Calculated properties

Calculations on GaN, layered hexagonal, buckling suppressed by constraint, cation-site dopants Zn (16.7%) and Si (16.7%) (0 GPa, Ga32Zn8Si8N48 quasirandom supercell, single configuration) with r2SCAN+rVV10 (remark: not checked against measurements) yield a unit-cell parameter a of 3.275 Å and a lattice constant c of 4.637 Å.